DFT results

r2SCAN predicts that tetragonal Ca1 F4 Pb1 (space group P4/mmm, tetragonal) has an average volume per atom of 15.4 Å^3/atom.